HSE06 run on CuMg4V3O12 (I-42d) finished: calculated band gap = 2.82 eV
phonons at Γ and the response to a field (r2SCAN) run on LaBi3Te6 (C2/m), temperature: 900, bands: hse06, carriers: electrons, doping: 19 finished: static permittivity, as AMSET was given it = 40.8, polar phonon's effective energy = 16 meV
r2SCAN run on LiNd2O3 (Pmmn) (remark: 4f levels left out) finished: calculated band gap = 0.00 eV
r2SCAN run on TiAl5 (P2/m), spin-orbit: if heavy finished: logarithmic mean energy of the phonons that couple in r2SCAN, with any correction for spin-orbit coupling = 23.1 meV, London penetration depth without defects in r2SCAN, with any correction for spin-orbit coupling = 49 nm, coherence length without defects in r2SCAN, with any correction for spin-orbit coupling = 2846 nm, product of λ and the phonons' mean square energy in r2SCAN, with any correction for spin-orbit coupling = 294 meV²
r2SCAN+rVV10 run on KCu3S2 (R-3m) finished: change of the mean refractive index with pressure = 62.57 10⁻³ per GPa, largest stress-optic coefficient = 28.98 per TPa, largest acousto-optic figure of merit for longitudinal sound = 132.98 10⁻¹⁵ s³/kg, largest Brillouin figure n⁷p²/ρv = 3186 10⁻⁹ m² s/kg
r2SCAN run on SnGe6Si (I-42m) finished: density = 5.09 g/cm³, energy above competing phases = 28 meV/atom, cohesive energy = 3.87 eV/atom
r2SCAN run on 10H-SiC (P3m1) finished: energy of formation = -0.30 eV/atom; vs expt.: SiC (3C, F-43m): formation enthalpy -64 kJ/mol
strained cells' levels (r2SCAN, without spin-orbit coupling) run on α-GeTe, temperature: 300, bands: hse06, carriers: holes, doping: 19 finished: holes' deformation potential = 3.7 eV
r2SCAN+rVV10 run on Tl2BaSnSe4 (P-421c) finished: bulk modulus = 27 GPa
r2SCAN run on Sc4Nb5C4N5 (I4mm) finished: volume = 11.2 Å³/atom
optB86b-vdW run on SnTa2Se4 (R-3m) finished: density = 8.34 g/cm³, energy above competing phases = -1 meV/atom, states at Fermi level = 0.60 per eV per atom
r2SCAN run on Nb5VGa2 (P-4m2) finished: calculated band gap = 0.00 eV
AMSET (on r2SCAN's bands) run on Sr2SnO4 (P42/ncm), wavelength: 193, thickness: 2000, diameter: 80, bias: 5, gap: HSE06, bands: semilocal finished: mobility of electrons in the photodiode = 55.9 cm²/(V s), mobility of holes in the photodiode = 1.3 cm²/(V s)
PBEsol run on V2H(001) (C222), a different cut finished: surface energy = 2.11 J/m2
PBEsol run on TiP (P63/mmc) finished: bulk modulus = 151 GPa
r2SCAN+rVV10 run on TaNb2TeIBr3Cl3 (Cm) finished: density = 5.42 g/cm³, energy above competing phases = 32 meV/atom, cohesive energy = 4.27 eV/atom
HSE06 run on PrDyBiO4Cl (P4mm) finished: density = 7.20 g/cm³, energy above competing phases = 41 meV/atom
Meep, on r2SCAN run on NbRe4N3 (P-6m2) finished: wire-grid extinction ratio at 365 nm = 49.2 dB, wire-grid transmittance at 365 nm = 59 %
HSE06+D3 run on Tl2S (P63/mmc) finished: calculated band gap = 0.00 eV; vs expt.: Tl2S (R-3): band gap 1.0 eV (approximate)
phonons at Γ and the response to a field (r2SCAN+rVV10) run on Cd2SbAs (Pca21), temperature: 600, bands: hse06, carriers: holes, doping: 19 finished: static permittivity, as AMSET was given it = 29.1
r2SCAN+rVV10, from the Fermi surface run on Ge2Te3 (R-3m) finished: mean plasma frequency = 4.35 eV
anisotropic Eliashberg theory in r2SCAN run on CuS (R-3m), spin-orbit: if heavy finished: superconducting temperature by anisotropic Eliashberg theory in r2SCAN, with any correction for spin-orbit coupling = 1.6 K
HSE06 run on AcZnAsO (R-3m) finished: calculated least direct gap = 1.43 eV, density = 7.60 g/cm³, energy above competing phases = 37 meV/atom
rev-vdW-DF2 run on BaMgGe (P4/nmm) finished: density = 4.58 g/cm³, energy above competing phases = -98 meV/atom, states at Fermi level = 0.10 per eV per atom; vs expt.: density 4.54 g/cm³ (anti-PbFCl type, directly measured density)
r2SCAN run on CeZr7O16 (P-42m) finished: volume = 14.8 Å³/atom
r2SCAN+U run on MgBeTi2V2O8 (P21) finished: net moment = 0.00 μB/atom
anisotropic Eliashberg theory in r2SCAN run on Nb2V3Ge (P63/mmc) finished: superconducting temperature by anisotropic Eliashberg theory in r2SCAN = 11.5 K
B3LYP run on CaGe3Se4 (P1) finished: volume = 28.1 Å³/atom
r2SCAN run on chalcopyrite BeCN2 (I-42d), temperature: 300 finished: lattice thermal conductivity in its best direction at 300 K by the Boltzmann equation in r2SCAN = 439.06 W/(m K), mean lattice thermal conductivity with one isotope of each element at 300 K by the Boltzmann equation in r2SCAN = 425.71 W/(m K), share of the heat-carrying phonons' scattering that is by four-phonon collisions at 300 K by the Boltzmann equation in r2SCAN = 1.6 %, free path beyond which half of the heat is carried at 300 K by the Boltzmann equation in r2SCAN = 205.7 nm, lattice thermal conductivity along a at 300 K by the Boltzmann equation in r2SCAN = 410.78 W/(m K), lattice thermal conductivity along b at 300 K by the Boltzmann equation in r2SCAN = 410.78 W/(m K)
HSE06 run on ZnBeO2 (Pna21) finished: calculated least direct gap = 4.70 eV
r2SCAN+rVV10 run on Mg6BiSbN2 (Fm-3m) finished: density = 5.08 g/cm³, energy above competing phases = 1 meV/atom, cohesive energy = 3.31 eV/atom
r2SCAN+rVV10 run on Re2Os3Ag (P-6m2) finished: shear modulus = 152 GPa, Young's modulus = 392 GPa